MgZr3 in Pmm2 by DFT-PBEsol => average vF 2.117 10⁵ m/s, Voigt–Reuss–Hill shear modulus 31.01 GPa, VRH Young's modulus 82.51 GPa, direction-averaged Drude plasma frequency 2.763 eV, bulk resistivity × MFP, directional mean 17.36 10⁻¹⁶ Ω m², Hill-averaged Poisson ratio 0.331
cubic PtZn in Pm-3m by DFT-r2SCAN (remark: doubtful) => average vF 5.767 10⁵ m/s
AgCuAl2 in R3m by AM05 (remark: doubtful) => average vF 7.668 10⁵ m/s
tetragonal BaZn3 in P4/mmm by LDA+SOC (remark: doubtful) => average vF 5.070 10⁵ m/s
Sn2CuIn in P4/mmm by DFT-r2SCAN (remark: doubtful) => average vF 11.04 10⁵ m/s
omega-Ti, uniaxially strained by +1.2% along [1-100] by DFT-HSE06 => average vF 2.209 10⁵ m/s, E_strain 1.243 meV atom⁻¹, σ (uniaxial, tension positive) 2.200 GPa
rhombohedral CuLa in R-3m by vdW-DF2 (remark: doubtful) => average vF 2.336 10⁵ m/s
orthorhombic CaCoCuLa in Amm2 by DFT-PBEsol (remark: doubtful) => average vF 2.982 10⁵ m/s